Computed values

| Formula | System | Functional | Remark | Shortest adsorbate–surface As–Mo distance [Å] |
|---|---|---|---|---|
| AsH3 on unpassivated, bare Mo(110) | molecularly adsorbed at 0.89 per nm² | vdW-DF2 | at best metastable, as a reacted form is lower in r2SCAN+rVV10 | 2.73 |